Calculated properties

- AlTiZn (space group P6̄m2, hexagonal): HSEsol bulk modulus 125 GPa